* Ni1 Pt2 W1 (100) surface (No. 139), 7.6 Å thick: MGGAC electron work function 5.4 eV
* Al1 Ga1 In2 N4 (No. 82): BLYP+D3(BJ) V/N 13 Å^3/atom
* Hf2TiRu2NiGa2Al (Pm): r²SCAN crystal density 9.844 g/cm³, avg. NN distance r<sub>NN</sub> 2.559 Å, length of lattice vector a 7.048 Å, lattice constant b 3.221 Å, c-axis lattice parameter 7.049 Å, lattice parameter β (conventional cell) 118.7 °
* Co2 Sc1 (10-10) surface (No. 194), 8.2 Å thick: HSE03 electron work function 3.5 eV
* Cu1 Mo2 Ru1 (110) surface (No. 99), 6.7 Å thick: GGA-PBEsol γ<sub>surf</sub> 2.4 J/m^2
* Al1 Ga3 P3 Sb1 (No. 160): r²SCAN V/N 22 Å^3/atom
* CsAu2P (Cmcm), (010) surface, 7.2 Å film: r²SCAN EA 1.9 eV
* Pb1 S1 Se1 Sn1 (No. 11), phosphorus dopant on a selenium site (P<sub>Se</sub>), 1 out of 8: HSE (remark: doubtful: it includes the strain energy of another functional's geometry) substitution energy 1.6 eV
* Zr2Ta3Ir (P63/mmc), (10-10) surface, 4.8 Å film: r²SCAN γ<sub>surf</sub> 2.5 J/m^2
* Fe6 Si6 Y1 (10-11) surface (No. 191), 7.4 Å thick: PET-OMat-S (machine-learned potential) γ<sub>surf</sub> 1.9 J/m^2
* Hf1 P2 Sc1 (10-10) surface (No. 166), 4.2 Å thick: r²SCAN electron work function 4.0 eV
* Co2 Ni1 Si5 V1 (No. 156): SevenNet-0 (machine-learned potential) Voigt–Reuss–Hill shear modulus 20.89 GPa, polycrystalline Young's modulus (Hill) 60.44 GPa, elastic stiffness constant C<sub>11</sub> 230.5 GPa, elastic stiffness constant C<sub>12</sub> 171.1 GPa, elastic stiffness constant C<sub>13</sub> 160.9 GPa, elastic stiffness constant C<sub>33</sub> 261.2 GPa
* CaTeO4 (Pbcn), N substituting for O (next to 2 Te), 1 in 32: DD-r2SCANH calculated maximum gap around the Fermi energy 5.208 eV, calculated occupied-unoccupied gap 5.208 eV, total spin moment per cell 1 Bohr magnetons, largest on-site spin moment 0.788 Bohr magnetons
* chalcopyrite MgSiP<sub>2</sub>, zirconium dopant on a magnesium site (Zr<sub>Mg</sub>), 1 out of 10: HSE (remark: doubtful: it includes the strain energy of another functional's geometry) substitution energy 1.4 eV
* Ge1 I4 K2 (No. 69): HSE V/N 44 Å^3/atom
* Cr1 Ge2 (001) surface (No. 62), 12.3 Å thick: GGA-PBEsol DOS near E<sub>F</sub> (about ±0.2 eV) 0.529 states/eV per atom, degree of spin polarisation around E<sub>F</sub> -3.81 %, largest on-site spin moment 2.682 Bohr magnetons
* In4 S3 Se3 (No. 6), sheet, 1-layer slab: rVV10 (remark: doubtful: the gap is so narrow that the bands may be inverted) electron effective mass m* 0.19 m_0
* NbWS3Se, neutral S-on-Se antisite in a sheet, 36-atom cell, from the pure elements: rev-vdW-DF2 (remark: doubtful: it includes the strain energy of another functional's geometry) energy of formation -0.7 eV
* Mo2 S1 Te3 (No. 12), sheet, 3 layers thick: r2SCAN+rVV10 cleaving energy 0.4 J/m^2
* Cd5 S2 Se1 Te2 (010) surface (No. 8), 8.7 Å thick: GGA-PBEsol calculated band-gap energy 1.5 eV
* Hg2 O1 Rb4 (No. 12): r²SCAN DOS near E<sub>F</sub> (about ±0.2 eV) 0.349 states/eV per atom
* Cr3 Ga1 Mn2 S8 (No. 166), neutral chromium-on-manganese antisite defect (Cr<sub>Mn</sub>), vs. pure elements, 28 atoms/cell: GGA-PBEsol energy of formation 0.7 eV
* Fe7 Ga3 (No. 2), zinc dopant on a gallium site (Zn<sub>Ga</sub>) (next to 12 Fe), 1 out of 9: BEEF-vdW DOS near E<sub>F</sub> (about ±0.4 eV) 0.667 states/eV per atom, degree of spin polarisation around E<sub>F</sub> -39.13 %, total spin moment per cell 46.64 Bohr magnetons, largest on-site spin moment 2.348 Bohr magnetons
* La1 Pd1 (No. 62): r²SCAN length of lattice vector a 7.478 Å, lattice constant b 4.723 Å, c-axis lattice parameter 5.786 Å